Computed values

With ωB97X-D3(BJ), we obtain for gaseous CH2F⁻ (singlet, anion of: fluoromethyl radical) a net atomic charge of carbon in the Hirshfeld scheme of -0.56 e, a Hirshfeld atomic charge of each H of -0.07 e and a net atomic charge of fluorine in the Hirshfeld scheme of -0.30 e. Calculations on gaseous HCOF⁻ (doublet, anion of: formyl fluoride) with ωB97X-D3(BJ) (remark: the ion is at best metastable) yield a net atomic charge of carbon in the Hirshfeld scheme of -0.20 e, a net atomic charge of oxygen in the Hirshfeld scheme of -0.47 e, a net atomic charge of hydrogen in the Hirshfeld scheme of -0.03 e, a net atomic charge of fluorine in the Hirshfeld scheme of -0.31 e, a Hirshfeld spin density on C of 0.56 and a Hirshfeld spin density on O of 0.28. With ωB97X-D3(BJ), we obtain for gaseous CFClBr⁻ (singlet, anion of: bromochlorofluoromethyl radical) a net atomic charge of carbon in the Hirshfeld scheme of -0.17 e, a net atomic charge of fluorine in the Hirshfeld scheme of -0.15 e, a net atomic charge of chlorine in the Hirshfeld scheme of -0.29 e and a net atomic charge of bromine in the Hirshfeld scheme of -0.39 e. With ωB97X-D3(BJ), we obtain for gaseous CFBr2⁻ (singlet, anion of: dibromofluoromethyl radical) a net atomic charge of carbon in the Hirshfeld scheme of -0.16 e, a net atomic charge of fluorine in the Hirshfeld scheme of -0.13 e and a Hirshfeld atomic charge of each Br of -0.35 e. With ωB97X-D3(BJ), we obtain for gaseous CHClI2⁻ (doublet, in loosely held pieces, anion of: chlorodiiodomethane) a net atomic charge of carbon in the Hirshfeld scheme of -0.14 e, a net atomic charge of hydrogen in the Hirshfeld scheme of 0.04 e, a net atomic charge of chlorine in the Hirshfeld scheme of -0.05 e, a minimum Hirshfeld charge on a single I atom of -0.84 e, a highest q_Hirshfeld among the I atoms of -0.02 e and a Hirshfeld spin density on C of 0.67. Calculations on gaseous CHI3 (name: triiodomethane) with ωB97X-D3(BJ) yield a net atomic charge of carbon in the Hirshfeld scheme of -0.13 e, a net atomic charge of hydrogen in the Hirshfeld scheme of 0.06 e and a Hirshfeld atomic charge of each I of 0.02 e. With ωB97X-D3(BJ), we obtain for gaseous CCl2BrI (name: bromodichloroiodomethane) a net atomic charge of carbon in the Hirshfeld scheme of -0.02 e, a Hirshfeld atomic charge of each Cl of -0.01 e, a net atomic charge of bromine in the Hirshfeld scheme of 0.00 e and a net atomic charge of iodine in the Hirshfeld scheme of 0.04 e. With ωB97X-D3(BJ), we obtain for gaseous CI3⁻ (singlet, anion of: triiodomethyl radical) a net atomic charge of carbon in the Hirshfeld scheme of -0.28 e and a Hirshfeld atomic charge of each I of -0.24 e. Calculations on gaseous CF3I (name: trifluoroiodomethane) with ωB97X-D3(BJ) yield a net atomic charge of carbon in the Hirshfeld scheme of 0.18 e, a Hirshfeld atomic charge of each F of -0.07 e and a net atomic charge of iodine in the Hirshfeld scheme of 0.04 e. With ωB97X-D3(BJ), we obtain for gaseous CCl2⁻ (doublet, anion of: dichloromethylene) a net atomic charge of carbon in the Hirshfeld scheme of -0.39 e, a Hirshfeld atomic charge of each Cl of -0.31 e, a Hirshfeld spin density on C of 0.79 and a Hirshfeld spin population per Cl atom of 0.11. With ωB97X-D3(BJ), we obtain for gaseous CF2Cl2 (name: dichlorodifluoromethane) a net atomic charge of carbon in the Hirshfeld scheme of 0.17 e, a Hirshfeld atomic charge of each F of -0.07 e and a Hirshfeld atomic charge of each Cl of -0.01 e. Calculations on gaseous CFCl⁺ (doublet, cation of: chlorofluoromethylene) with ωB97X-D3(BJ) yield a net atomic charge of carbon in the Hirshfeld scheme of 0.39 e, a net atomic charge of fluorine in the Hirshfeld scheme of 0.16 e, a net atomic charge of chlorine in the Hirshfeld scheme of 0.45 e, a Hirshfeld spin density on C of 0.68, a Hirshfeld spin density on F of 0.13 and a Hirshfeld spin density on Cl of 0.20.